Computed values

the reaction SiCl3OC(CH3)(CHC(CH3)(O))* → acac* + SiCl3* on Co/Si-terminated CoSi2(110), acac: acetylacetonate by r2SCAN+rVV10//rev-vdW-DF2 (remark: not checked against measurements; a lower, chelated state may have been missed) => reaction energy at infinite separation of the adsorbed species -0.52 eV
the reaction Al(C2H5)Cl2* → AlCl2* + C2H5* on Al-terminated D023-ZrAl3(110) by RPBE//rev-vdW-DF2 (remark: this method puts whole depositions too far uphill) => reaction energy at infinite separation of the adsorbed species 0.18 eV
dimerized Si(100)-(2×1) with one terminal Si-F bond per dimer atom, etch step (*Si)2(*SiF)SiF + NF3(g) → (*Si)(*SiF)SiF2 + *Si(NF2) (NF3 breaking the Si-Si back bond), lateral cell size: 1.18 nm² by r2SCAN+rVV10 (remark: not checked against measurements; other bonds change too) => reaction energy from separated reactants to product -1.90 eV
surface reaction SiF2N(CH3)2_ads → SiFN(CH3)2_ads + F_ads on C54-type TiSi2(131) terminated by both Si and Ti atoms (axis convention a < b < c) by RPBE//rev-vdW-DF2 (remark: not checked against measurements) => reaction energy at infinite separation of the adsorbed species -0.53 eV
elementary step RuF3* → RuF2* + F* at the Al/Ru-terminated (110) surface of RuAl by optB88-vdW//rev-vdW-DF2 (remark: this method puts whole depositions too far uphill) => reaction energy at infinite separation of the adsorbed species -0.28 eV
rutile SnO2(110), hydroxylated with 4.7 terminal OH/nm² and 4.7 bridging OH/nm², reaction O-H* + SiH3(NiPr2) → O-SiH3* + HNiPr2 (first ligand exchange), 1.29 nm² simulation cell by RPBE//r2SCAN+rVV10 (remark: not checked against measurements; other bonds change too; sensitive to the slab's thickness) => energy change on going from the separated reactants to the separated products -0.50 eV
splitting of adsorbed HfF4 into adsorbed HfF3 and one fluorine adatom on the silicon-terminated (210) face of HfSi (axis lengths b < c < a) by r2SCAN+rVV10//rev-vdW-DF2 (remark: this method puts whole depositions too far uphill) => reaction energy at infinite separation of the adsorbed species 0.54 eV
otherwise adsorbate-free GaAs(110) surface, reaction H* + H* → H2(g) (recombinative desorption) at two bonded surface atoms (In-H and As-H), 1.35 nm² simulation cell by rev-vdW-DF2//r2SCAN+rVV10 (remark: not checked against measurements) => reaction energy with products at infinite separation -0.16 eV, reaction energy, final state = products on the surface before desorption -0.21 eV, energy required to desorb the gaseous product 0.05 eV
Si0.5Ge0.5(100)-(2×1) surface, each dimer atom capped by one Cl, etch step (*GeCl)(*Si)2SiCl + H(g) → (*Si)2SiHCl + *GeCl• (H• breaking the Si-Ge dimer bond, from the Si side), before the step the site Si has bonds of 2.05 (to Cl), 2.35 and 2.36 (to Si) and 2.47 Å (to Ge), 1.22 nm² slab cell by r2SCAN+rVV10 (remark: not checked against measurements; one random arrangement of the alloy) => reaction energy from the separated reactants to the product -1.53 eV
N2H4* → NH2NH* + H* on Cp-precovered Rh(211) (1.7 Cp/nm²), periodic surface cell of 1.78 square nanometres by RPBE//rev-vdW-DF2 (remark: not checked against measurements; the search may have missed a lower arrangement of the layer) => reaction energy at infinite separation of the adsorbed species -0.50 eV
Ni(C2H5)Cl* → NiCl* + C2H5* on Al-terminated NiAl(100) by r2SCAN+rVV10//rev-vdW-DF2 (remark: this method puts whole depositions too far uphill) => reaction energy at infinite separation of the adsorbed species -0.04 eV
the reaction MoBr2* → MoBr* + Br* on Si-terminated tetragonal MoSi2(112) precovered with 12.1 O per nm², 1.24 nm² cell by optB88-vdW//rev-vdW-DF2 (remark: this method puts whole depositions too far uphill; the surface itself rearranges; a bond is so stretched that an adsorbate may be little more than its pieces; the layer rearranges into a higher form than its reference, and a lower one may exist; the layer has a lower arrangement that the search missed; may include a further rebuilding of the surface) => reaction energy at infinite separation of the adsorbed species -0.16 eV